DFT results

When Ga1 P1 Se3 Te1 (space group #1) is calculated with r2SCAN+rVV10, the gallium 4s occupation number per atom is 1.1, the VBM-referenced center of mass of the occupied Ga 4s partial DOS is -7.24 eV, the gallium 4p occupation number per atom is 1.8, the phosphorus 3p occupation number per atom is 3.0, the tellurium 5s occupation number per atom is 1.8 and the VBM-referenced center of mass of the occupied Te 5s partial DOS is -10.48 eV. When UMoO4 (space group Cmmm) is calculated with r2SCAN+U, the uranium 6d occupation number per atom is 1.5, the VBM-referenced center of mass of the occupied U 6d partial DOS is -5.01 eV, the uranium 5f occupation number per atom is 2.5, the VBM-referenced center of mass of the occupied U 5f partial DOS is -2.27 eV, the molybdenum 4d occupation number per atom is 4.0 and the VBM-referenced center of mass of the occupied Mo 4d partial DOS is -3.09 eV. We ran r2SCAN+U on Sr2Cr2F10·H2O (space group #64) and found that its fluorine 2p occupation number per atom is 5.7 and its VBM-referenced center of mass of the occupied F 2p partial DOS is -3.46 eV. We ran DFT (r2SCAN) on Ni1 Ru1 Y2 (space group #225) and found that its yttrium 4d occupation number per atom is 2.1, its EF-referenced center of mass of the occupied Y 4d partial DOS is -2.08 eV, its nickel 3d occupation number per atom is 8.8, its EF-referenced center of mass of the occupied Ni 3d partial DOS is -1.96 eV, its ruthenium 4d occupation number per atom is 7.6 and its EF-referenced center of mass of the occupied Ru 4d partial DOS is -1.75 eV. When Ba2 Ga4 Ge3 Sn1 (space group #115) is calculated with DFT (r2SCAN), the germanium 4p occupation number per atom is 2.9 and the EF-referenced center of mass of the occupied Ge 4p partial DOS is -3.28 eV. When Ba1 O6 Pb1 Si2 (space group #63) is calculated with DFT (r2SCAN), the silicon 3p occupation number per atom is 0.9, the VBM-referenced center of mass of the occupied Si 3p partial DOS is -4.60 eV, the oxygen 2p occupation number per atom is 5.2 and the VBM-referenced center of mass of the occupied O 2p partial DOS is -2.61 eV. When Cs1 F4 Pd1 Rb1 (space group #47) is calculated with DFT (r2SCAN), the cesium 5p occupation number per atom is 6.0, the VBM-referenced center of mass of the occupied Cs 5p partial DOS is -6.90 eV, the rubidium 4p occupation number per atom is 6.0, the VBM-referenced center of mass of the occupied Rb 4p partial DOS is -9.26 eV, the palladium 4d occupation number per atom is 8.4 and the VBM-referenced center of mass of the occupied Pd 4d partial DOS is -1.50 eV. When C4H12CuN10O2 (space group #14) is calculated with r2SCAN+rVV10, the nitrogen 2p occupation number per atom is 3.5, the VBM-referenced center of mass of the occupied N 2p partial DOS is -5.22 eV, the hydrogen 1s occupation number per atom is 0.5 and the VBM-referenced center of mass of the occupied H 1s partial DOS is -6.90 eV. When Ca1 In2 Pd4 Sr1 (space group #187) is calculated with DFT (r2SCAN), the palladium 4d occupation number per atom is 9.5, the EF-referenced center of mass of the occupied Pd 4d partial DOS is -2.88 eV, the indium 5s occupation number per atom is 1.4, the EF-referenced center of mass of the occupied In 5s partial DOS is -5.82 eV, the indium 5p occupation number per atom is 2.2 and the EF-referenced center of mass of the occupied In 5p partial DOS is -2.70 eV. We ran r2SCAN+rVV10 on C18H14N2O4S (space group #2) and found that its carbon 2p occupation number per atom is 2.7, its VBM-referenced center of mass of the occupied C 2p partial DOS is -4.88 eV, its hydrogen 1s occupation number per atom is 0.7, its VBM-referenced center of mass of the occupied H 1s partial DOS is -5.96 eV, its oxygen 2p occupation number per atom is 4.7 and its VBM-referenced center of mass of the occupied O 2p partial DOS is -3.49 eV. When H6 N1 O3 P1 (space group #14) is calculated with r2SCAN+rVV10, the oxygen 2p occupation number per atom is 5.0 and the VBM-referenced center of mass of the occupied O 2p partial DOS is -2.16 eV. When Li2 O4 Rb2 Sn1 (space group #12) is calculated with DFT (r2SCAN), the rubidium 4p occupation number per atom is 5.9, the VBM-referenced center of mass of the occupied Rb 4p partial DOS is -10.16 eV, the tin 5s occupation number per atom is 0.8, the VBM-referenced center of mass of the occupied Sn 5s partial DOS is -5.58 eV, the tin 5p occupation number per atom is 1.0 and the VBM-referenced center of mass of the occupied Sn 5p partial DOS is -3.03 eV. We ran DFT (r2SCAN) on As1 Fe2 Te3 (space group #6) and found that its iron 3d occupation number per atom is 7.0, its EF-referenced center of mass of the occupied Fe 3d partial DOS is -1.90 eV, its arsenic 4s occupation number per atom is 1.8, its EF-referenced center of mass of the occupied As 4s partial DOS is -11.09 eV, its arsenic 4p occupation number per atom is 3.6 and its EF-referenced center of mass of the occupied As 4p partial DOS is -3.37 eV. When Au1 P10 (space group #2) is calculated with r2SCAN+rVV10, the gold 5d occupation number per atom is 9.6, the VBM-referenced center of mass of the occupied Au 5d partial DOS is -4.80 eV, the phosphorus 3p occupation number per atom is 3.4 and the VBM-referenced center of mass of the occupied P 3p partial DOS is -4.59 eV. When Li3 Te8 Y3 Zr1 (space group #166) is calculated with r2SCAN+rVV10, the yttrium 4d occupation number per atom is 1.9, the zirconium 4d occupation number per atom is 2.6, the tellurium 5s occupation number per atom is 1.7, the VBM-referenced center of mass of the occupied Te 5s partial DOS is -10.55 eV, the tellurium 5p occupation number per atom is 4.7 and the VBM-referenced center of mass of the occupied Te 5p partial DOS is -2.14 eV. When Al4 Ir3 La2 Ni1 (space group #115) is calculated with DFT (r2SCAN), the lanthanum 5d occupation number per atom is 2.1, the EF-referenced center of mass of the occupied La 5d partial DOS is -2.95 eV, the lanthanum 4f occupation number per atom is 0.2, the EF-referenced center of mass of the occupied La 4f partial DOS is -2.14 eV, the nickel 3d occupation number per atom is 8.9 and the EF-referenced center of mass of the occupied Ni 3d partial DOS is -2.06 eV.